DFT results

* cadmium monoxide (Fm3̄m), -2.25% biaxial strain in (110), no Poisson relaxation: PET-OMAD-S (machine-learned potential) ΔE vs. the undeformed cell 13.40 meV/atom, half-trace of the in-plane stress tensor (compression negative) -7.840 GPa
* Ge₅Si (I4̄m2), ε_biax = +1.6% in the (001) plane: PBEsol ΔE vs. the undeformed cell 4.595 meV/atom, half-trace of the in-plane stress tensor (compression negative) 2.019 GPa
* rutile SnO2 (P42/mnm), +0.8% uniaxial strain along [110]: AM05 ΔE vs. the undeformed cell 0.664 meV/atom, applied uniaxial stress (σ > 0 for tension) 2.522 GPa
* beta-cristobalite silicon(IV) oxide (I4̄2d), uniaxially strained by +1% along [110]: r²SCAN+rVV10 ΔE vs. the undeformed cell -0.081 meV/atom, applied uniaxial stress (σ > 0 for tension) 0.510 GPa